First-principles data

Task: estimate the r2SCAN result for iron diboride (#194).
Answer: interband ε$_2$ at 3 eV 19 and interband ε$_2$ at 5 eV 8.8

Q: What does r2SCAN give for Nb3Mo3Si2 (R32)?
A: The interband ε$_2$ at 0.5 eV is 63, the interband ε$_2$ at 0.75 eV is 62, the interband ε$_2$ at 1 eV is 66, the interband ε$_2$ at 1.25 eV is 54, the interband ε$_2$ at 1.5 eV is 36 and the interband ε$_2$ at 2 eV is 32.

Task: estimate the r2SCAN result for Fe$_{12}$As$_5$ (iron arsenide) (#155).
Answer: interband ε$_2$ at 0.5 eV 80, interband ε$_2$ at 0.75 eV 63, interband ε$_2$ at 1 eV 45, interband ε$_2$ at 1.25 eV 39, interband ε$_2$ at 1.5 eV 31 and interband ε$_2$ at 2 eV 20

Task: estimate the r2SCAN result for Pd$_5$SiSb (#123).
Answer: interband ε$_2$ at 3 eV 12 and interband ε$_2$ at 5 eV 6.4

Q: What does r2SCAN give for Pd2CuAu (R3m)?
A: The interband ε$_2$ at 3 eV is 9.4 and the interband ε$_2$ at 5 eV is 5.5.

Task: estimate the r2SCAN+rVV10 result for Sn$_3$As$_2$Te$_6$ (#147).
Answer: interband ε$_2$ at 0.5 eV 4.7, interband ε$_2$ at 0.75 eV 6.6, interband ε$_2$ at 1 eV 16, interband ε$_2$ at 1.25 eV 15, interband ε$_2$ at 1.5 eV 21 and interband ε$_2$ at 2 eV 20

Q: What does r2SCAN give for Ca3PtGa3 (C2/m)?
A: The interband ε$_2$ at 0.5 eV is 60, the interband ε$_2$ at 0.75 eV is 31, the interband ε$_2$ at 1 eV is 24, the interband ε$_2$ at 1.25 eV is 19, the interband ε$_2$ at 1.5 eV is 18 and the interband ε$_2$ at 2 eV is 13.

Task: estimate the r2SCAN result for ScPd$_3$Ga$_3$ intermetallic (#148).
Answer: interband ε$_2$ at 0.5 eV 41, interband ε$_2$ at 0.75 eV 43, interband ε$_2$ at 1 eV 39, interband ε$_2$ at 1.25 eV 32, interband ε$_2$ at 1.5 eV 36 and interband ε$_2$ at 2 eV 28